formula & case & theory & length of the new Hf-O bond in the product [Å] \\
\hline
hydroxylated monoclinic HfO2(-111) surface with terminal and bridging OH densities of 2.3 and 2.3 nm⁻², respectively & reaction O-Hf(MeCp)2(OMe)* + H2O → O-Hf(MeCp)2(OH)* + MeOH (co-reactant's ligand exchange; following O-H* + Hf(MeCp)2Me(OMe) → O-Hf(MeCp)2(OMe)* + CH4; the grafted Hf is bonded to one O of the surface), 1.31 nm² surface cell & r²SCAN+rVV10 & 2.10 \\